First-principles data

Q: What does ωB97M-V//ωB97X-D3(BJ) give for the abstraction NbF5(g) + H(g) → NbF4(g) + HF(g)?
A: The transmission coefficient κ (Eckart tunneling, highest TS, 100 °C) is 1.4, the transmission coefficient κ (Eckart tunneling, highest TS, 200 °C) is 1.2, the transmission coefficient κ (Eckart tunneling, highest TS, 300 °C) is 1.1 and the transmission coefficient κ (Eckart tunneling, highest TS, 400 °C) is 1.1.

Task: estimate the RPBE//rev-vdW-DF2 result for the surface reaction TiF2_ads + H_ads → TiF_ads + HF_ads on Al-terminated Al3Ti(110) (remark: the saddle is only one stage's, and another may be higher; DFT didn't follow the whole path).
Answer: transition-state energy relative to the separately adsorbed reactants 1.93 eV

Task: estimate the PBEsol on r2SCAN geometries result for W impurity in hexagonal VN (vanadium(III) nitride) (P-6m2) (chemical potentials bounded by the elemental phases or spontaneous vacancy formation, competing compounds not considered) (remark: the same calculation in r2SCAN missed its lab check).
Answer: equilibrium Ea for V-vacancy-assisted diffusion from the ground-state site, V-rich 7.92 eV and equilibrium activation energy Q for diffusion via V vacancies in the N-rich limit, measured from its lowest-energy site 5.16 eV

Q: What does r2SCAN+rVV10 give for a neutral Bi atom on Si's site in clean Si(001)-2×1 (2.36 nm² cell) (remark: this method missed its lab check)?
A: The ΔE(9→top), negative when favorable is -2.27 eV, the second-layer (first subsurface layer) segregation energy, referenced to the ninth layer, negative if favourable is -0.62 eV, the energy change on moving the atom from the ninth to the third layer, between dimer rows is -0.48 eV, the segregation energy from the ninth to the third atomic layer (under a dimer row), negative if favourable is -0.21 eV, the E_seg(9→4), inter-row site, negative = favourable is -0.43 eV and the ΔE_seg (L9 → L4, sub-dimer-row site), <0 favourable is -0.30 eV.

Task: estimate the transition-state theory on optB88-vdW//r2SCAN+rVV10 result for the reaction MoO2Cl2 → MoO2Cl* + Cl* at a full inhibitor layer of chlorotrimethylsilane (bound by SiMe3Cl → SiC3H9* + Cl*; 2.0 per nm²), less one molecule per cell, on bare Mo(110) surface (A = 1.54 nm², P = 10 Pa) (remark: not checked against measurements; an upper limit; with estimated vibrations).
Answer: log10 of the site-normalized net reaction rate in s⁻¹ at 250 °C, with competing channels neglected 4.2, log10 of the site-normalized net reaction rate in s⁻¹ at 400 °C, with competing channels neglected 4.2 and log10 of the site-normalized net reaction rate in s⁻¹ at 550 °C, with competing channels neglected 4.1

Task: estimate the r2SCAN+rVV10 with HSE06 band edges result for F replacing Se in cristobalite-like germanium(IV) selenide (I-42d) (remark: this method missed its lab check).
Answer: most positive thermodynamically stable charge state 1 e and q_min (lowest stable charge state) -1 e

Q: What does rev-vdW-DF2//r2SCAN+rVV10 give for the reaction 1/2 F2(g) → F(surface) on bare buckled-dimer Si(100), p(2×2) cell, following fluorine adsorption to 5.1 × 10¹⁴ cm⁻² (1.18 nm² surface cell) (remark: r2SCAN+rVV10 missed its lab check on metals)?
A: The average reaction energy from zero to this coverage is -4.59 eV and the mean reaction energy between 3.4 nm⁻² and this coverage is -4.59 eV.

Q: What does r2SCAN-D4/SMD//B3LYP-D4 give for Si–N bond cleavage by HF at Si(NH2)2-NH in the Si(NH2)2NH(SiH2NH)3 ring (silicon nitride cluster model) in aqueous solution (extra explicit waters: 3, etchant: 1 M, mechanism: associative, path: alternative to the lowest found) (remark: this method missed its lab check; ωB97M-V's Si-N barriers are far below those from measured etch rates)?
A: The activation free energy at 25 °C (largest rise from the reactants or any earlier minimum) is 57.9 kJ mol⁻¹.

Q: What does r2SCAN+rVV10 give for bis(cyclopentadienyl)ruthenium adsorbed on a full inhibitor layer of trimethoxy(propyl)silane (bound by Si(nPr)(OMe)3 + H* → SiC5H13O2* + CH4O; 2.8 per nm²) on amorphous SiO2 with 4.1 OH/nm² (1.45 nm² supercell) (remark: not checked against measurements; one patch of a glass that a learned potential made; the slab has a lower form)?
A: The adsorption energy for molecular (undissociated) adsorption, negative if favorable is -0.51 eV.

Q: What does ωB97M-V//PBE0-D3(BJ) give for the gas-phase reaction Mg(CF3)2 → Mg(CF3) + CF3 (remark: not checked against measurements)?
A: The bond dissociation enthalpy at 298 K is 276.8 kJ mol⁻¹, the Gibbs free energy change of the reaction at 298 K and 1 bar is 229 kJ mol⁻¹, the Gibbs free energy change of the reaction at 500 K and 1 bar is 194 kJ mol⁻¹ and the Gibbs free energy change of the reaction at 700 K and 1 bar is 159 kJ mol⁻¹.

Task: estimate the HSE06 on r2SCAN geometries result for a Ga atom (bonded to 4 O; 3.69 Å from the defect) at an O vacancy holding one H (charge -1; as H on metal; the missing O was bonded to 3 Ga; nearest metals Ga at 1.1 Å, Ga at 1.6 Å, Ga at 2.5 Å, Ga at 3.1 Å and Ga at 3.4 Å) in amorphous form of Ga2O3 (remark: such values missed their lab check; a learned potential made the glass; metals trap two of the electrons, and in HSE06 such forms are almost never as stable as charge +1).
Answer: ⁷¹Ga quadrupolar coupling constant C_Q 33.0 MHz

Task: estimate the LAK on r2SCAN geometries result for an O atom (bonded to 1 Ga and 3 Zn at 1.86 to 2.05 Å) in low-density amorphous InGaZnO4 (4.75 g/cm³) (defect-free, melt-quenched sample 2) (remark: such values missed their lab check; a learned potential made the glass).
Answer: NQCC C_Q for ¹⁷O 1.55 MHz

Task: estimate the LAK result for orthorhombic Sn4Cu4Y3 (Immm) (crystal structure from r²SCAN, cell edges a, b, c in order of increasing length).
Answer: Sharvin conductance per unit area through the (001) plane 0.172 ×10¹⁵ S/m², Sharvin conductance per unit area through the (100) plane 0.260 ×10¹⁵ S/m², Sharvin conductance per unit area through the (010) plane 0.198 ×10¹⁵ S/m², Sharvin conductance per unit area through the (110) plane 0.261 ×10¹⁵ S/m², Sharvin conductance per unit area through the (101) plane 0.256 ×10¹⁵ S/m² and Sharvin conductance per unit area through the (011) plane 0.201 ×10¹⁵ S/m²

Q: What does transition-state theory with Eckart tunneling on PW6B95-D3(BJ)//ωB97X-D3(BJ) give for the gas-phase ligand exchange NbCl5 + SiH3N(CH3)2 → Nb(N(CH3)2)Cl4 + SiH3Cl (remark: not checked against measurements)?
A: The log10 of the high-pressure-limit rate constant (cm³ molecule⁻¹ s⁻¹) at 100 °C is -18.2, the log10 of the high-pressure-limit rate constant (cm³ molecule⁻¹ s⁻¹) at 200 °C is -17.7, the log10 of the high-pressure-limit rate constant (cm³ molecule⁻¹ s⁻¹) at 300 °C is -17.4 and the log10 of the high-pressure-limit rate constant (cm³ molecule⁻¹ s⁻¹) at 400 °C is -17.1.

Q: What does PBEsol (partly with r2SCAN force constants) + T-matrix and Boltzmann transport give for interstitial Ni in zinc-blende AlAs (F-43m) (neutral, 1e20 defects/cm³) (remark: the same calculation in r2SCAN missed its lab check; rough, as an atom is too loosely held to be harmonic)?
A: The phonon thermal conductivity kph at room temperature for a Casimir length of 20 nm is 5.95 W/m·K, the phonon thermal conductivity kph at room temperature for a Casimir length of 100 nm is 11.4 W/m·K and the phonon thermal conductivity kph at room temperature for a Casimir length of 1000 nm is 19.1 W/m·K.

Q: What does HSE06 give for B replacing O in ferroelectric lithium metatantalate (atoms exchanged with reservoirs of the pure elements) (remark: an unsure finite-size correction; not checked against measurements)?
A: The defect formation energy at mid-gap is 0.59 eV, the energetically most favorable charge state, Fermi level halfway between VBM and CBM is 5 e and the formation energy at the VBM for charge state +5 is -13.13 eV.

Q: What does LAK on r2SCAN geometries give for Si3Ge (P-4m2) with Sb on 2.08% of the Si sites (7.5×10²⁰ cm⁻³) (ordered alloy, periodic array of neutral dopants, site beside 2 Si and 2 Ge, at the undoped r2SCAN lattice, site symmetry mm2, no spin-orbit coupling) (remark: not checked against measurements; another form is close in energy, and other methods may prefer it; the sampled k-points may miss some valleys)?
A: The EF relative to the CB edge is 0.355 eV.

Task: estimate the r²SCAN result for an In atom (bonded to 6 O and 1 H; to 6 O without the defect; 2.17 Å from the defect) at interstitial H (charge -1; as H on metal; nearest metals In at 2.0 Å, Ga at 2.1 Å, In at 2.2 Å, Ga at 2.6 Å and Ga at 3.0 Å) in amorphous indium gallium zinc oxide with an atomic ratio of In:Ga:Zn = 2:2:1 (remark: such values missed their lab check, which had only other elements; a learned potential made the glass; usually not the lowest form at this charge).
Answer: quadrupole coupling constant C_Q of ¹¹⁵In -280 MHz and EFG tensor asymmetry 0.78

Task: estimate the B3LYP-D4/C-PCM result for the first transition state in the aqueous cleavage of the Si-H bond of Si(SiH3)(PH2)(OH)-H (a cluster model of silicon with phosphorus) by HF2⁻ (3 further explicit waters, etchant at 1 mol/L, associative path; at this point: Si-F forms).
Answer: Si(central)–H(leaving) bond length 1.505 Å, imag. freq. (abs. value) 106 cm^-1, forming Si–F bond distance 2.287 Å and angle of the bond being formed to the leaving-group bond 175 °

Task: estimate the r2SCAN+rVV10 on r2SCAN geometries result for the recoil ejection of F from the surface of initially bare TiN(100), then modified (N replaced by 3 F: 1.4 per nm²) (outward normal impulse on an outermost fluorine atom bound to 1 surface titanium atom, 0.71 nm² simulation cell at 0 K) (remark: not checked against measurements).
Answer: energy to remove a neutral F atom to infinity without relaxation 6.16 eV

Task: estimate the HSE06 on r2SCAN geometries result for an O atom (neighbours Ga at 1.84 Å (which has 3 O), Ga at 1.87 Å (4 O), Ga at 1.94 Å (5 O); 2.93 Å from the defect) at an O vacancy holding one H (charge 0; as H on metal; the missing O was bonded to 2 Ga and 1 Zn; nearest metals Ga at 1.7 Å, Ga at 1.8 Å, Zn at 2.4 Å, Ga at 2.9 Å and Ga at 3.1 Å) in amorphous Ga-Zn oxide (Ga:Zn = 5:1) (remark: not checked against measurements; a learned potential made the glass; this form is never the stable one in HSE06).
Answer: isotropic ¹⁷O hyperfine constant a_iso -38.7 MHz, principal ¹⁷O hyperfine coupling constant of smallest magnitude -27.4 MHz, oxygen-17 principal hyperfine parameter A of intermediate magnitude -27.8 MHz and largest-magnitude ¹⁷O A-tensor principal component -61.1 MHz

Q: What does r2SCAN-D4/SMD//B3LYP-D4 give for the aqueous cleavage of the Si-N bond of Si(OPO(OH)2)(OH)2-NHSiH3 (a cluster model of nitride in phosphoric acid) by HF2⁻ (3 additional explicit H₂O, etchant at 1 mol L⁻¹, associative reaction path) (remark: this method missed its lab check)?
A: The ΔG of the product complex vs. separated reactants (25 °C) is -90.9 kJ mol⁻¹.

Task: estimate the DD-PBE0 on r2SCAN geometries result for sp²-bonded amorphous BN with a single Sn interstitial (net charge 0, mean of per-cell minimum-energy sites) (remark: not checked against measurements; the glass is a bond-switching model; the guest binds to a flaw of the glass in some cells; an electronic state is unsure; the glass settled further in some cells).
Answer: solution energy (atomic Sn reference) -2.24 eV

Q: What does PBEsol give for interstitial C in tetragonal CuAl2 (copper dialuminide) (I4/mcm) (remark: not checked against measurements)?
A: The relative formation energy of C (most stable site = 0) under extreme Cu-rich conditions, at which a native defect forms at no energy cost is 0.00 eV, the relative formation energy of C (most stable site = 0) under extreme Al-rich conditions, at which a native defect forms at no energy cost is 0.00 eV and the formation energy relative to the most stable C site, at the midpoint of the chemical potential range is 0.00 eV.